Computed values

compound & symmetry & case & measured & method & result \\
\hline
MnIrO₄ & Cmmm, orthorhombic & - & - & r2SCAN & crystal density 8.56 g/cm^3; energy above the convex hull of competing phases 35 meV per atom; cohesive energy 5.06 eV/atom; Fermi-level density of states 0.26 per eV per atom \\
TlAlSe₂ & I4/mcm, tetragonal & - & - & r2SCAN+rVV10 & volume 26 A^3/atom \\
Re₈RuOs & C2, monoclinic & - & - & r2SCAN & magnetization M 0.0 μB per atom \\
Tl3Ta2O6 & P63/mcm & - & - & r2SCAN+rVV10, from the optical spectrum & conduction-electron plasma energy 5.01 eV \\
Gd₂O₃ & C2/m, monoclinic & - & - & r2SCAN & lowest zone-center optical phonon frequency 51 cm^-1 \\
Mg₃B₄O & R-3m, rhombohedral & (01-18)-oriented surface & - & r2SCAN & vacuum work function 3.0 eV \\
Be₂Al₂O₅ & Pna2₁, orthorhombic & - & - & r2SCAN & modulus of elasticity in shear 82 GPa; E-modulus 202 GPa \\
BN & P63/mmc & (0001) surface & - & r2SCAN & surface energy σ 0.1 J/m² \\
K₃La₂AsS₂ & R-3m, rhombohedral & - & - & r2SCAN & crystal density 2.82 g/cm^3; energy above the convex hull of competing phases 18 meV per atom; cohesive energy 3.94 eV/atom; Fermi-level density of states 0.37 per eV per atom \\
LiCu₂VSe₄ & P-42m, tetragonal & - & - & r2SCAN & modulus of elasticity in shear 12 GPa; E-modulus 31 GPa \\
KCaVO4 & P-1 & - & - & HSE06 & computed Eg 5.7 eV \\
SrAuAl₄ & Cmcm, orthorhombic & (1 0 0)-oriented surface & - & r2SCAN & vacuum work function 3.8 eV \\
NaAlTe₂ & I-42d, tetragonal & - & - & r2SCAN+rVV10 & computed direct band gap 2.82 eV \\
Cu13Mg6Co3RhSb3O26 & C2 & - & - & Boltzmann equation in r2SCAN+U & wave-like tunneling fraction of the lattice thermal conductivity at 300 K from the Boltzmann transport equation with r2SCAN+U 3.56 %; mean relative phonon linewidth at 300 K (BTE, r2SCAN+U) 0.98 %; orientation-averaged phonon thermal conductivity at T = 300 K from r²SCAN+U Boltzmann transport calculations 19.55 W m-1 K-1; r2SCAN+U direction-averaged lattice thermal conductivity κL for 50 nm grains at 300 K 7.4 W m-1 K-1 \\
CsTaAs₂ & I-42d, tetragonal & - & - & r2SCAN & crystal density 5.05 g/cm^3; energy above the convex hull of competing phases 227 meV per atom; cohesive energy 3.99 eV/atom \\
Sc6Ti2O13 & Amm2 & (011) surface & - & r2SCAN & surface energy σ 0.9 J/m² \\
ZnThN2 & Pnma & - & - & HSE06 & volume 15 A^3/atom \\
β-Si₃N₄ & P6₃/m, hexagonal & temperature: 300, grain: 20 & thermal conductivity = 30 W/(m K) (ceramic, hot-pressed, average of commercial grades) & Boltzmann equation in PBEsol & average phonon thermal conductivity at 300 K from Boltzmann transport with the PBEsol functional 153.06 W m-1 K-1; lattice thermal conductivity along the least conductive direction at 300 K (BTE, PBEsol) 102.97 W m-1 K-1; max/min anisotropy ratio of κ_lat at 300 K from Boltzmann transport calculations using the PBEsol functional 2.46; average fractional linewidth Γ/ω at T = 300 K from the phonon BTE with PBEsol force constants 0.21 %; κC/(κP + κC) at T = 300 K (PBEsol phonon BTE) 0.15 %; orientation-averaged lattice thermal conductivity κ_lat including grain-boundary scattering (d = 20 nm, T = 300 K, PBEsol-BTE) 22.41 W m-1 K-1 \\
CoNi₄Zn₂Si₈ & C2/m, monoclinic & non-spin-polarized & - & r2SCAN & crystal density 5.47 g/cm^3; cohesive energy 4.57 eV/atom; Fermi-level density of states 0.326 per eV per atom \\
KSr₃Ta₄O₁₂ & P4/mmm, tetragonal & (2 1 1)-oriented surface & - & r2SCAN & surface energy σ 1.3 J/m² \\
Lu₂ZrO₅ & Cmc2₁, orthorhombic & - & - & r2SCAN0, of the electrons alone, at long wavelengths & birefringence 0.043; refractive index 1.833 \\
Cs₂MgSnCl₆ & Fm-3m, cubic & temperature: 600, bands: hse06, carriers: holes, doping: 19 & - & AMSET without the carriers' screening of phonons (r2SCAN's bands fitted to HSE06's, with spin-orbit coupling) & AMSET-predicted Seebeck coefficient α at nh = 10¹⁹ cm⁻³ and T = 600 K 538 μV/K; (S²σ)_max for hole doping (AMSET, T = 600 K) 2.1 μW/(cm K²); p-type PF_max (AMSET, best axis, 600 K) 2.1 μW/(cm K²); ratio of the maximum p-type power factor along the best axis to the worst-axis power factor at the same carrier concentration (AMSET, 600 K) 1.0; figure of merit zT at 600 K and optimal hole doping, using an assumed value of κl 0.12 \\
Y2MnTe7 & Cmcm & - & - & r2SCAN+rVV10, for the best-conducting or the mean polarisation & ħω_p of the lowest plasmon (most conductive polarisation or polarisation average) 2.21 eV \\
Li₆La₃Bi₃Te₄O₂₄ & I4₁32, cubic & temperature: 300 & - & r2SCAN & κL along c at 300 K (r2SCAN-BTE) 0.93 W m-1 K-1 \\